Calculated properties

crystal & case & functional & remark & result \\
\hline
SiF-Si bond cleavage on model Si(111) (corner of a Si10 cage, H caps, etchant: HF$_{2}$⁻, solvent: water) & 3 additional explicit H₂O, etchant at 1 mol L⁻¹, associative reaction path & ωB97M-V/SMD//B3LYP-D4 & this method missed its lab check & Gibbs energy of the reactant complex relative to the separated reactants (25 °C) 30.2 kJ/mol; Gibbs energy of the first transition state relative to the separated reactants (Si-F forms, 25 °C) 42.0 kJ/mol; Gibbs energy of the first intermediate relative to the separated reactants (adduct, 25 °C) 32.4 kJ/mol; Gibbs energy of the second intermediate relative to the separated reactants (with the bond broken and a new group on the center, 25 °C) 59.0 kJ/mol; Gibbs energy of the third transition state relative to the separated reactants (2 H transfers, 25 °C) 84.2 kJ/mol; Gibbs energy of the product complex relative to the separated reactants (25 °C) -90.5 kJ/mol \\
the aqueous oxidation of the Ge-Ge bond of Ge(GeH3)F2-GeH3 (a cluster model of germanium) by HO2⁻ & 3 further explicit waters, etchant at 1 mol/L, multistep oxidation & PBE0-D3(BJ)/SMD//B3LYP-D4 & this method missed its lab check & Gibbs energy of the reactant complex relative to the separated reactants (25 °C) 18.0 kJ/mol; Gibbs energy of the intermediate relative to the separated reactants (adduct, 25 °C) -18.5 kJ/mol; Gibbs energy of the second transition state relative to the separated reactants (Ge-O forms, Ge-Ge breaks, O-O breaks and H transfer, 25 °C) 40.1 kJ/mol; Gibbs energy of the product complex relative to the separated reactants (25 °C) -395.2 kJ/mol \\
hydrolysis of the Si–Ge bond in the SiGe cluster model Si(GeH$_{3}$)F$_{2}$-GeH$_{3}$ by H2O in aqueous solution & extra explicit H2O: 3, medium: pure water, mechanism: associative & ωB97M-V/C-PCM//B3LYP-D4 & this method missed its lab check & Gibbs energy of the reactant complex relative to the separated reactants (25 °C) 22.8 kJ/mol; Gibbs energy of the first transition state relative to the separated reactants (Si-O forms and 2 H transfers, 25 °C) 62.5 kJ/mol; Gibbs energy of the first intermediate relative to the separated reactants (adduct, 25 °C) 38.0 kJ/mol; Gibbs energy of the second transition state relative to the separated reactants (Si-Ge breaks, 25 °C) 78.2 kJ/mol; Gibbs energy of the second intermediate relative to the separated reactants (with the bond broken and a new group on the center, 25 °C) 55.3 kJ/mol; Gibbs energy of the product complex relative to the separated reactants (25 °C) -85.5 kJ/mol \\
OH⁻-mediated Si–Ge bond scission in the SiGe model cluster SiH(OH)$_{2}$-GeH$_{3}$ in water & 3 additional explicit H₂O, etchant at 1 mol L⁻¹, associative reaction path & r2SCAN-D4/SMD//B3LYP-D4 & this method missed its lab check & Gibbs energy of the reactant complex relative to the separated reactants (25 °C) -17.2 kJ/mol; Gibbs energy of the first transition state relative to the separated reactants (Si-O forms, 25 °C) 31.2 kJ/mol; Gibbs energy of the first intermediate relative to the separated reactants (adduct, 25 °C) 3.0 kJ/mol; Gibbs energy of the second intermediate relative to the separated reactants (with the bond broken and a new group on the center, 25 °C) -50.5 kJ/mol; Gibbs energy of the third transition state relative to the separated reactants (H transfer, 25 °C) -36.6 kJ/mol; Gibbs energy of the product complex relative to the separated reactants (25 °C) -110.2 kJ/mol \\
Si-H bond oxidation by Cl$_{2}$ in aqueous solution (Si cluster model SiH(SiH$_{3}$)$_{2}$-H) & 3 additional explicit water molecules, 1 M etchant, single-step oxidation & LC-ωPBE-D3(BJ)/SMD//B3LYP-D4 & this method missed its lab check & Gibbs energy of the reactant complex relative to the separated reactants (25 °C) 27.0 kJ/mol; Gibbs energy of the transition state relative to the separated reactants (Si-O forms, H-Cl forms, Si-H breaks, Cl-Cl breaks and 2 H transfers, 25 °C) 54.2 kJ/mol; Gibbs energy of the product complex relative to the separated reactants (25 °C) -302.9 kJ/mol \\
the aqueous cleavage of the Si-Ge bond of Si(SiH3)2(OH)-GeH3 (a cluster model of SiGe) by HF & 3 further explicit waters, etchant at 1 mol/L, associative path & LC-ωPBE-D3(BJ)/SMD//B3LYP-D4 & this method missed its lab check & Gibbs energy of the reactant complex relative to the separated reactants (25 °C) 19.3 kJ/mol; Gibbs energy of the first transition state relative to the separated reactants (Si-F forms and 2 H transfers, 25 °C) 62.1 kJ/mol; Gibbs energy of the first intermediate relative to the separated reactants (adduct, 25 °C) 61.8 kJ/mol; Gibbs energy of the second transition state relative to the separated reactants (Si-Ge breaks, 25 °C) 93.3 kJ/mol; Gibbs energy of the second intermediate relative to the separated reactants (with the bond broken and a new group on the center, 25 °C) 83.0 kJ/mol; Gibbs energy of the product complex relative to the separated reactants (25 °C) -58.7 kJ/mol \\
Si–Si bond scission by HF$_{2}$⁻ in water for the silicon model cluster Si(SiH$_{3}$)$_{2}$(OH)–SiH$_{3}$ & 3 additional explicit H₂O, etchant at 1 mol L⁻¹, associative reaction path & ωB97M-V/SMD//B3LYP-D4 & this method missed its lab check & Gibbs energy of the reactant complex relative to the separated reactants (25 °C) 18.2 kJ/mol; Gibbs energy of the first transition state relative to the separated reactants (Si-F forms, 25 °C) 54.7 kJ/mol; Gibbs energy of the first intermediate relative to the separated reactants (adduct, 25 °C) 37.8 kJ/mol; Gibbs energy of the second intermediate relative to the separated reactants (with the bond broken and a new group on the center, 25 °C) 60.8 kJ/mol; Gibbs energy of the third transition state relative to the separated reactants (2 H transfers, 25 °C) 67.9 kJ/mol; Gibbs energy of the product complex relative to the separated reactants (25 °C) -95.4 kJ/mol \\
OH⁻-mediated Si–O bond scission in the SiO$_{2}$ model cluster Si(OH)$_{3}$-OSi(OH)$_{3}$ in water & 4 additional explicit H₂O, etchant at 1 mol L⁻¹, associative reaction path & ωB97M-V/SMD//B3LYP-D4 & this method missed its lab check & Gibbs energy of the reactant complex relative to the separated reactants (25 °C) -37.7 kJ/mol; Gibbs energy of the first transition state relative to the separated reactants (Si-O forms and 2 H transfers, 25 °C) 27.6 kJ/mol; Gibbs energy of the intermediate relative to the separated reactants (adduct, 25 °C) 0.7 kJ/mol; Gibbs energy of the second transition state relative to the separated reactants (Si-O breaks, 25 °C) 18.2 kJ/mol; Gibbs energy of the product complex relative to the separated reactants (25 °C) -16.2 kJ/mol \\
Si–C scission (cluster: Si(CH$_{3}$)$_{2}$(OH)-CH$_{3}$, model for: low-k OSG, etchant: aq. HF$_{2}$⁻) & microsolvated by 3 additional H2O, c(etchant) = 1 mol/L, direct path without an adduct & ωB97M-V/SMD//B3LYP-D4 & this method missed its lab check & Gibbs energy of the reactant complex relative to the separated reactants (25 °C) 22.2 kJ/mol; Gibbs energy of the transition state relative to the separated reactants (Si-F forms, Si-C breaks and H transfer, 25 °C) 159.4 kJ/mol; Gibbs energy of the product complex relative to the separated reactants (25 °C) -86.0 kJ/mol \\
the aqueous cleavage of the Si-O bond of Si-OH at a corner of the cube Si8O12, whose other corners bear H (a cluster model of SiO2) by HF2⁻ & 3 further explicit waters, etchant at 1 mol/L, associative path & PBE0-D3(BJ)/SMD//B3LYP-D4 & this method missed its lab check & Gibbs energy of the reactant complex relative to the separated reactants (25 °C) 16.7 kJ/mol; Gibbs energy of the intermediate relative to the separated reactants (adduct, 25 °C) 21.1 kJ/mol; Gibbs energy of the second transition state relative to the separated reactants (Si-O breaks, 25 °C) 63.7 kJ/mol; Gibbs energy of the product complex relative to the separated reactants (25 °C) -9.5 kJ/mol \\
aqueous oxidation of the Si-Si bond of SiH3-SiH3 (a cluster model of silicon) by H2O2 with H3O⁺ & one-step oxidation by 1 molar preassociated etchant with 3 added explicit waters & LC-ωPBE-D3(BJ)/SMD//B3LYP-D4 & this method missed its lab check & Gibbs energy of the reactant complex relative to the separated reactants (25 °C) 22.3 kJ/mol; Gibbs energy of the transition state relative to the separated reactants (2 Si-O bonds form, Si-Si breaks, O-O breaks and 3 H transfers, 25 °C) 154.4 kJ/mol; Gibbs energy of the product complex relative to the separated reactants (25 °C) -480.6 kJ/mol \\
the aqueous cleavage of the Si-O bond of Si(OSiH3)2(OCH3)-OSiH3 (a cluster model of SiO2) by water & 3 further explicit waters, in pure water, associative path & ωB97M-V/SMD//B3LYP-D4 & this method missed its lab check & Gibbs energy of the reactant complex relative to the separated reactants (25 °C) 20.0 kJ/mol; Gibbs energy of the first transition state relative to the separated reactants (Si-O forms, 25 °C) 59.0 kJ/mol; Gibbs energy of the first intermediate relative to the separated reactants (adduct, 25 °C) 56.0 kJ/mol; Gibbs energy of the second intermediate relative to the separated reactants (adduct, 25 °C) 84.3 kJ/mol; Gibbs energy of the third intermediate relative to the separated reactants (adduct, 25 °C) 72.1 kJ/mol; Gibbs energy of the fourth intermediate relative to the separated reactants (adduct, 25 °C) 72.3 kJ/mol \\
the aqueous cleavage of the Si-Si bond of Si(SiH3)2(OH)-SiH3 (a cluster model of silicon) by H3PO4 & 3 further explicit waters, etchant at 1 mol/L, direct path with no adduct & PBE0-D3(BJ)/SMD//B3LYP-D4 & this method missed its lab check & Gibbs energy of the reactant complex relative to the separated reactants (25 °C) 12.4 kJ/mol; Gibbs energy of the transition state relative to the separated reactants (Si-O forms, Si-Si breaks and H transfer, 25 °C) 120.7 kJ/mol; Gibbs energy of the product complex relative to the separated reactants (25 °C) -56.6 kJ/mol \\
acidic In–N hydrolysis (cluster: InCl$_{2}$(H$_{2}$O)-NH$_{2}$, model for: InN, etchant: aq. H$_{3}$O⁺) & extra explicit H2O: 3, etchant: 1 mol/L, reaction type: hydrolysis & ωB97M-V/SMD//B3LYP-D4 & this method missed its lab check; includes the metal's uptake of water; the metal may hold too few waters & Gibbs energy of the reactant complex relative to the separated reactants (25 °C) -40.1 kJ/mol; Gibbs energy of the transition state relative to the separated reactants (In-N breaks and H transfer, 25 °C) 22.1 kJ/mol; Gibbs energy of the product complex relative to the separated reactants (25 °C) -13.1 kJ/mol \\
Si-H bond breaking by aqueous OH⁻ etchant on silicon (Si(SiH$_{3}$)F$_{2}$-H cluster model) & 3 additional explicit H₂O, etchant at 1 mol L⁻¹, associative reaction path & ωB97M-V/C-PCM//B3LYP-D4 & this method missed its lab check & Gibbs energy of the reactant complex relative to the separated reactants (25 °C) 36.9 kJ/mol; Gibbs energy of the intermediate relative to the separated reactants (adduct, 25 °C) -60.6 kJ/mol; Gibbs energy of the second transition state relative to the separated reactants (Si-H breaks and 3 H transfers, 25 °C) 13.6 kJ/mol; Gibbs energy of the product complex relative to the separated reactants (25 °C) -155.9 kJ/mol \\
the aqueous cleavage of the Nb-O bond of NbO(OH)2-ONbO(OH)2 (a cluster model of Nb2O5) by H3PO4 & 3 further explicit waters, etchant at 1 mol/L, a path on which the metal first binds the new group & ωB97M-V/SMD//B3LYP-D4 & this method missed its lab check; includes the metal's uptake of water; the metal may hold too few waters; forms with a further bridge, which can be much lower, were left out & Gibbs energy of the reactant complex relative to the separated reactants (25 °C) 9.5 kJ/mol; Gibbs energy of the first transition state relative to the separated reactants (Nb-O forms, 25 °C) 13.7 kJ/mol; Gibbs energy of the first intermediate relative to the separated reactants (with the bond whole and a new group other than water on the metal, 25 °C) -6.4 kJ/mol; Gibbs energy of the second intermediate relative to the separated reactants (with the bond whole and a new group other than water on the metal, 25 °C) -47.1 kJ/mol; Gibbs energy of the third transition state relative to the separated reactants (2 H transfers, 25 °C) -25.0 kJ/mol; Gibbs energy of the third intermediate relative to the separated reactants (with the bond whole and a new group other than water on the metal, 25 °C) -30.0 kJ/mol \\